Simulation summary

[TM] BaSrAgBi [F-43m, #216]: average volume per atom = 34 A^3/atom
[mTASK] Ga₄PAsSb₂ [Pmm2, #25]: mh* (harmonic average over directions) = 0.128 mₑ
[PET-OMat-S (machine-learned potential)] PtAl₇ [Fmmm, #69]: heat of formation = -0.2 eV per atom
[PBEsol] NaAlS2 [I-42d] (remark: without LO-TO splitting): top zone-centre optical mode = 448 cm⁻¹
[PBEsol] ZnGaPS [R3m, #160]: heat of formation = -0.6 eV per atom
[r²SCAN] Ga₂Al₃Sb₅ [C2, #5]: compression modulus = 55 GPa
[r²SCAN] RbMgSb [P4/nmm, #129] (remark: without LO-TO splitting): top zone-centre optical mode = 262 cm⁻¹
[MACE-MPA-0 (machine-learned potential)] InNiSe2 [P-6m2]: maximum zone-centre phonon frequency ω_max of the modelled cell = 201.3 cm⁻¹
[SCAN+rVV10] HfTiS4 [P-3m1], +3.6% biaxial strain in the (0001) plane, other dimensions held: strain energy per atom = 27.59 meV atom⁻¹, average of the two in-plane principal stresses (tension taken as positive) = 5.842 GPa
[MACE-MPA-0 (machine-learned potential)] Ta₂P₃ [P-6m2, #187]: heat of formation = -0.7 eV per atom
[PBEsol] NaRhSe2 [R3m]: CBM effective mass = 0.24 mₑ
[r²SCAN] TaRhCoZn [I-4m2, #119], at 5 GPa: relative volume change = -2.053 %
[MACE-MPA-0 (machine-learned potential)] CuMnSb [P4/nmm] (remark: doubtful: the cell is unstable against strain in DFT): elastic tensor component C11 = 17.66 GPa, elastic tensor component C12 = 69.36 GPa, elastic tensor component C13 = 57.87 GPa, elastic tensor component C33 = 138.6 GPa, elastic tensor component C44 = 35.73 GPa
[r²SCAN] CaZrO3 [R-3c] (remark: doubtful: two programs disagree under PBEsol): calculated direct gap Eg,dir = 4.436 eV
[PBEsol] Ga₃AlPAs₃ [Pmm2, #25] (remark: without LO-TO splitting): top zone-centre optical mode = 412 cm⁻¹
[r²SCAN] W₄Cu₃ [P6/mmm, #191], at the lattice parameters of Nb₄Cu₃: density of electronic states g(E) within roughly 0.2 eV on either side of the Fermi level = 0.843 states/eV per atom